Within DFT (PBEsol), Ni2AlSi (Fm-3m, no. 225) (remark: without LO-TO splitting) is found to have a highest-frequency Γ mode without LO–TO splitting of 338 cm^-1.